Computed values

With GGA-PBE, we obtain for MoP (space group P-6m2) (-3% biaxial strain in the (10-10) plane) a density of states within about 0.2 eV of the Fermi level of 0.417 states/eV per atom, a mean Fermi velocity of 5.903 10⁵ m/s, an energy relative to the unstrained cell of 39.66 meV/atom and a mean in-plane stress, positive in tension of -14.58 GPa.